Computed values

Formula; Symmetry; Case; Theory; ¹³C Fermi contact term a [MHz]; ¹³C anisotropic hyperfine parameter b (A∥ = a + 2b) [MHz]; Atomic spin population (Voronoi partitioning) [electrons]; net s-electron spin within the atom's projector augmented-wave sphere [electrons]; Local p-channel spin population (PAW-sphere projection) [electrons]
4H-SiC; -; Cd substituting for Si, 4H polytype, charge 0, spin 1, on the hexagonal site of Si, about Cs symmetry, nucleus: C with 4 Si at 1.88 to 1.89 Å, 2.89 Å from the atom with the most spin, mean of 2 alike; hybrid DFT (HSE06); 5.50; 4.17; 0.071; 0.003; 0.044
C; Fd-3m; Sn–N defect pair (Sn_C–N_C), charge 0, spin 1/2, about Cs symmetry, nucleus: C with 3 C at 1.49 to 1.50 Å, with the most spin; hybrid DFT (HSE06); 175; 66.4; 0.562; 0.036; 0.361